{"formula": "a shorted capacitor of wurtzite GaN (0001) between MoSi2(110) electrodes", "case": "8 cation planes thick, tetragonal MoSi2 strained to fit the film, single domain, at the interface that the polarization points toward", "xc": "r2SCAN+rVV10", "remark": "not checked against measurements; the electrode is strained by up to 5.8%; an electrode reconstructed; an interface reacted; the film reconstructed here", "areal density of contacts from the film's N to the electrode's Si [per nm²]": 2.5, "shortest length of contacts from the film's N to the electrode's Si [Å]": 1.77, "mean length of contacts from the film's N to the electrode's Si [Å]": 1.78, "areal density of contacts from the film's Ga to the electrode's Si [per nm²]": 5.1, "shortest length of contacts from the film's Ga to the electrode's Si [Å]": 2.51, "mean length of contacts from the film's Ga to the electrode's Si [Å]": 2.58}